Simulation summary

r²SCAN gives Pt3Al in Pm-3m a magnetization M of 0.00 Bohr magnetons per atom.

HSE06 gives orthorhombic MgO4Te in Cmcm, orthorhombic a calculated energy band gap of 3.60 eV.